Computed values

Hg$_{3}$PbSn$_{2}$Ca$_{3}$O$_{6}$Cl$_{6}$ (space group Cm); PBEsol+D3(BJ) (remark: doubtful: it includes the strain energy of another functional's geometry); energy of mixing from CaPbHgO2Cl2 and CaSnHgO2Cl2 in the Cm structure: -3.251 meV/atom